Simulation summary

Q: What does r²SCAN give for rhombohedral Zr$_4$C$_2$S (R-3m)?
A: The mean Bader charge (Zr) is 1.46 e, the mean Bader charge (C) is -2.22 e and the mean Bader charge (S) is -1.39 e.

Q: What does r²SCAN give for tetragonal Ni$_9$CuSb$_2$ (P4/mmm)?
A: The mean Bader charge (Ni) is -0.08 e, the mean Bader charge (Cu) is 0.03 e and the mean Bader charge (Sb) is 0.34 e.

Task: estimate the r²SCAN+rVV10 result for Ba3TiBi3 (Cmce).
Answer: mean Bader charge (Ba) 1.28 e, mean Bader charge (Ti) 1.10 e and mean Bader charge (Bi) -1.65 e

Task: estimate the r²SCAN result for rhombohedral SnP$_3$ (R-3m).
Answer: mean Bader charge (Sn) 0.89 e and mean Bader charge (P) -0.30 e

Task: estimate the r²SCAN result for orthorhombic LaPd (Cmcm).
Answer: mean Bader charge (La) 1.38 e and mean Bader charge (Pd) -1.38 e

Task: estimate the r²SCAN+rVV10 result for tetragonal Cs$_2$EuBr$_2$Cl$_2$ (I4/mmm).
Answer: mean Bader charge (Cs) 0.87 e, mean Bader charge (Eu) 1.54 e, mean Bader charge (Br) -0.82 e and mean Bader charge (Cl) -0.82 e

Task: estimate the r²SCAN result for tetragonal V$_4$CoIr$_3$ (I4/mmm).
Answer: mean Bader charge (V) 1.13 e, mean Bader charge (Co) -0.43 e and mean Bader charge (Ir) -1.37 e

Q: What does r²SCAN give for monoclinic NbPt$_8$Ga$_2$ (C2/m)?
A: The mean Bader charge (Nb) is 1.75 e, the mean Bader charge (Pt) is -0.45 e and the mean Bader charge (Ga) is 0.93 e.

Task: estimate the r²SCAN result for tetragonal Ca$_5$Pd$_2$Pt (I4/mcm).
Answer: mean Bader charge (Ca) 1.27 e, mean Bader charge (Pd) -1.79 e and mean Bader charge (Pt) -2.71 e

Q: What does r²SCAN+rVV10 give for orthorhombic SnOF$_2$ (Pca2$_1$)?
A: The mean Bader charge (Sn) is 2.71 e, the mean Bader charge (O) is -1.29 e and the mean Bader charge (F) is -0.71 e.

Q: What does r²SCAN+U give for orthorhombic Rb$_2$CoAuO$_4$ (Amm2)?
A: The mean Bader charge (Rb) is 0.87 e, the mean Bader charge (Co) is 1.40 e, the mean Bader charge (Au) is 1.04 e and the mean Bader charge (O) is -1.05 e.

Q: What does r²SCAN give for tetragonal Ru$_2$Si (I4/mmm)?
A: The mean Bader charge (Ru) is -0.47 e and the mean Bader charge (Si) is 0.93 e.

Task: estimate the r²SCAN result for tetragonal RuPdGa$_2$ (P4/mmm).
Answer: mean Bader charge (Ru) -0.57 e, mean Bader charge (Pd) -0.59 e and mean Bader charge (Ga) 0.58 e

Task: estimate the r²SCAN+rVV10 result for RhPtSb6 (C2/m).
Answer: mean Bader charge (Rh) -0.60 e, mean Bader charge (Pt) -0.89 e and mean Bader charge (Sb) 0.25 e

Task: estimate the r²SCAN result for rhombohedral Ba$_2$In$_{17}$ (R-3m).
Answer: mean Bader charge (Ba) 1.28 e and mean Bader charge (In) -0.15 e

Q: What does r²SCAN give for hexagonal Zr$_6$RhSn$_2$ (P-62m)?
A: The mean Bader charge (Zr) is 1.00 e, the mean Bader charge (Rh) is -2.46 e and the mean Bader charge (Sn) is -1.76 e.

Q: What does r²SCAN give for La3Pt4P4 (Immm)?
A: The mean Bader charge (La) is 1.65 e, the mean Bader charge (Pt) is -0.75 e and the mean Bader charge (P) is -0.48 e.

Task: estimate the r²SCAN result for monoclinic BaAg$_2$Zn$_3$ (C2/m).
Answer: mean Bader charge (Ba) 1.25 e, mean Bader charge (Ag) -0.63 e and mean Bader charge (Zn) 0.00 e

Task: estimate the r²SCAN result for Ag4Se2S (C2/m).
Answer: mean Bader charge (Ag) 0.36 e, mean Bader charge (Se) -0.33 e and mean Bader charge (S) -0.77 e

Task: estimate the r²SCAN result for La2Fe5C4 (Fmmm).
Answer: mean Bader charge (La) 1.32 e, mean Bader charge (Fe) 0.53 e and mean Bader charge (C) -1.33 e

Q: What does r²SCAN give for orthorhombic PdPtGe$_2$ (Pmn2$_1$)?
A: The mean Bader charge (Pd) is -0.30 e, the mean Bader charge (Pt) is -0.70 e and the mean Bader charge (Ge) is 0.50 e.

Task: estimate the r²SCAN result for Pb3Ga3Ge2SbO14 (P321).
Answer: mean Bader charge (Pb) 1.49 e, mean Bader charge (Ga) 1.97 e, mean Bader charge (Ge) 2.42 e, mean Bader charge (Sb) 3.08 e and mean Bader charge (O) -1.31 e

Q: What does r²SCAN give for monoclinic Ca$_5$Ga$_4$ (C2/m)?
A: The mean Bader charge (Ca) is 1.30 e and the mean Bader charge (Ga) is -1.63 e.

Q: What does r²SCAN give for tetragonal LaTiIr$_2$Zn (I-4m2)?
A: The mean Bader charge (La) is 1.56 e, the mean Bader charge (Ti) is 1.40 e, the mean Bader charge (Ir) is -1.57 e and the mean Bader charge (Zn) is 0.17 e.

Task: estimate the r²SCAN result for LaRhCuP2 (I-4m2).
Answer: mean Bader charge (La) 1.55 e, mean Bader charge (Rh) -0.41 e, mean Bader charge (Cu) 0.25 e and mean Bader charge (P) -0.70 e

Task: estimate the r²SCAN result for tetragonal FeCoIr$_6$ (P4/mmm).
Answer: mean Bader charge (Fe) 0.92 e, mean Bader charge (Co) 0.64 e and mean Bader charge (Ir) -0.26 e

Q: What does r²SCAN+U give for monoclinic Cu$_2$Mg(PO$_4$)$_2$ (C2)?
A: The mean Bader charge (Cu) is 1.32 e, the mean Bader charge (Mg) is 1.78 e, the mean Bader charge (P) is 3.87 e and the mean Bader charge (O) is -1.52 e.

Q: What does r²SCAN give for trigonal Ti$_8$Al$_4$C$_3$O (P-3m1)?
A: The mean Bader charge (Ti) is 1.37 e, the mean Bader charge (Al) is -0.82 e, the mean Bader charge (C) is -2.05 e and the mean Bader charge (O) is -1.51 e.

Task: estimate the r²SCAN result for orthorhombic In$_2$SnMoO$_8$ (Cmmm).
Answer: mean Bader charge (In) 2.04 e, mean Bader charge (Sn) 2.59 e, mean Bader charge (Mo) 2.93 e and mean Bader charge (O) -1.20 e

Q: What does r²SCAN give for hexagonal RuAl$_5$ (P-62m)?
A: The mean Bader charge (Ru) is -3.84 e and the mean Bader charge (Al) is 0.77 e.

Q: What does r²SCAN give for tetragonal Mg$_2$NiIr$_3$Sn$_4$ (P-4m2)?
A: The mean Bader charge (Mg) is 1.59 e, the mean Bader charge (Ni) is -0.15 e, the mean Bader charge (Ir) is -1.60 e and the mean Bader charge (Sn) is 0.44 e.

Q: What does r²SCAN+rVV10 give for triclinic C$_{30}$H$_{24}$F$_8$N$_4$O$_8$ (P-1)?
A: The mean Bader charge (C) is 0.55 e, the mean Bader charge (H) is 0.17 e, the mean Bader charge (O) is -1.24 e, the mean Bader charge (N) is -1.32 e and the mean Bader charge (F) is -0.68 e.